{"formula": "La₆In₂Au₁₀Ag₃Ga₉", "sg": "#3", "case": "far configuration", "xc": "DFT-r2SCAN", "electronic DOS in a window of about ±0.4 eV centered on the Fermi energy [states/eV per atom]": 0.498, "pairwise interaction energy ΔE_int (positive = repulsive) [eV]": 0.191}
{"formula": "Cu₂SiTe₄", "sg": "#121", "case": "substitutional I impurity at the Te site, 5% I-doped", "xc": "DFT-r2SCAN", "electronic DOS in a window of about ±0.4 eV centered on the Fermi energy [states/eV per atom]": 0.588}
{"formula": "HfTiAuCu", "sg": "#99", "xc": "DFT-r2SCAN", "electronic DOS in a window of about ±0.4 eV centered on the Fermi energy [states/eV per atom]": 0.518}
{"formula": "ordered CaMg₀.₅Zn₁.₅", "sg": "#166", "case": "neutral Ca on the Mg site, supercell of 24 atoms", "xc": "DFT-HSE06", "electronic DOS in a window of about ±0.4 eV centered on the Fermi energy [states/eV per atom]": 0.484}
{"formula": "CoO₂", "case": "two-dimensional crystal", "xc": "DFT-r2SCAN", "electronic DOS in a window of about ±0.4 eV centered on the Fermi energy [states/eV per atom]": 0.618, "spin polarization ratio near the Fermi energy [%]": -93.13, "maximum site-projected spin moment [μ_B]": 0.712}
{"formula": "B8 AlP", "case": "substitutional Ge impurity at the P site, 1 in every 24 substituted", "xc": "optB86b-vdW", "electronic DOS in a window of about ±0.4 eV centered on the Fermi energy [states/eV per atom]": 0.205}
{"formula": "K2NiF4-type Sr₂RuO₄", "case": "substitutional Y impurity at the Sr site, 1 in every 10 substituted", "xc": "DFT-r2SCAN", "electronic DOS in a window of about ±0.4 eV centered on the Fermi energy [states/eV per atom]": 0.461}
{"formula": "TiPd3", "sg": "I4/mmm", "xc": "HSEsol", "electronic DOS in a window of about ±0.4 eV centered on the Fermi energy [states/eV per atom]": 0.353}